Calculated properties

neutral Si–O bond hydrolysis in Si(OH)3–OSiH3 (SiO2 cluster model) in water, 6 further explicit waters, in pure water, associative path
functional: LC-ωPBE-D3(BJ)/SMD//B3LYP-D4
remark: this method missed its lab check; the change with temperature is unreliable
log10 of the Eyring rate per bond in s⁻¹ (80 °C, in pure water): -0.4
log10 of the Eyring rate per bond in s⁻¹ (160 °C, in pure water): 0.0

HfZrO4 in Pc, Y on Hf's site, polar orthorhombic phase, Hf and Zr in alternate (001) planes, charge -1, atom: O with 1 Zr at 2.06 Å, 1 Hf at 2.07 Å and 1 Y at 2.16 Å, 2.2 Å from the defect
functional: r2SCAN ΔSCF
remark: such values missed their lab check
core-level O 1s binding-energy shift (relative to the same site in the perfect crystal): -0.41 eV
core-level O 1s binding-energy shift (relative to the mean over O's sites in the perfect crystal): -0.63 eV
initial-state part of the O 1s shift (relative to the same site in the perfect crystal): -0.45 eV
final-state (screening) part of the O 1s shift (relative to the same site in the perfect crystal): 0.04 eV

clean Ir(111) surface, S atom (bonded to 2 H, and to Ir of the surface) of intact adsorbed H2S, coverage 0.98 per nm²
functional: RPBE ΔSCF on r2SCAN+rVV10 geometries
remark: at best metastable, as a reacted form is lower
core-level S 2p3/2 binding energy (from the Fermi level, calibrated to one measured line): 163.92 eV

reaction of TaI5 with HCOOH to form Ta(HCOO)I4 and HI in the gas phase
functional: r2SCAN-D4 on a saddle from the learned potential OrbMol-v2
remark: not checked against measurements; DFT didn't confirm this saddle
transition-state electronic energy relative to the separated reactants (singlet path): -13.9 kJ/mol

adsorbed SiH3Cl on the Ni/Si-terminated (111) surface of NiSi at a cyclopentadienyl precoverage of 1.9 nm⁻², 1.54 nm² cell
functional: optB88-vdW//rev-vdW-DF2
remark: the same calculation in rev-vdW-DF2 missed its lab check on clean surfaces; an adsorbed state may be short-lived; the clean surface's cell may differ in width
change in adsorption energy from the clean surface (positive if weaker): -0.09 eV

gas-phase dissociative electron attachment e⁻ + TaEtCl3 → TaEtCl2 + Cl⁻
functional: r2SCAN-D4//ωB97X-D3(BJ)
remark: not checked against measurements; a ground state's spin is unsure
thermochemical threshold energy at 0 K: 1.17 eV

free pair of neutral indium and cesium atoms, lowest electronic state found, relative to the separate atoms
functional: scalar-relativistic ωB97M-V
remark: not checked against measurements
interaction energy (1.4 Å apart): 64.09 eV
interaction energy (1.5 Å apart): 45.25 eV
interaction energy (1.6 Å apart): 32.21 eV
interaction energy (1.8 Å apart): 16.50 eV
interaction energy (2 Å apart): 8.474 eV
interaction energy (2.2 Å apart): 4.257 eV

amorphous InGaZnO_x (In/Ga/Zn molar ratio 4/1/1), O atom (bonded to 4 In at 2.10 to 2.29 Å), defect-free, quenched sample 4
functional: HSE06 on r2SCAN geometries
remark: such values missed their lab check; a learned potential made the glass; the sign means little, as η is near 1
quadrupole coupling C_Q of ¹⁷O: 2.10 MHz

α-cristobalite SiO2(101) surface with 4.9 single silanol groups per nm², gain peak (mostly the bend of NH bonded to Hf and N) in the infrared difference spectrum (after less before, reacting groups only, field normal to the surface, 20 cm-1 line width) of the step O-HfCl3* + N2H4 → O-HfCl2(NHNH2)* + HCl (earlier: HfCl4 binds at O-H and loses Cl as HCl), 1.6 nm² cell
functional: r2SCAN+rVV10
remark: not checked against measurements; the product may have lower forms
infrared intensity gained (per cell, as that of one line of the same height): 4.6 km/mol

free pair of neutral carbon and arsenic atoms, lowest electronic state found, spin-unrestricted
functional: scalar-relativistic r2SCAN
expectation value of S² (0.4 Å apart): 0.75
expectation value of S² (0.45 Å apart): 0.75
expectation value of S² (0.5 Å apart): 0.75
expectation value of S² (0.6 Å apart): 0.75
expectation value of S² (0.7 Å apart): 0.75
expectation value of S² (0.8 Å apart): 0.75

c-Si, substitutional platinum impurity (Pt_{Si}), net spin 0 μB at charge +2 and 1 μB at charge +1
functional: HISS + one-dimensional multiphonon theory with HSE06 coupling
remark: such values missed their lab check badly, and real capture can be far faster
direct multiphonon capture cross-section at 300 K (hole capture at charge +1): 5.5e-16 cm²

electron-attachment-induced fragmentation of vapor-phase MnO2 into MnO⁻ and neutral O
functional: ωB97M-V//ωB97X-D3(BJ)
remark: not checked against measurements; unsure, as CCSD(T) disagrees
thermochemical threshold energy at 0 K: 2.38 eV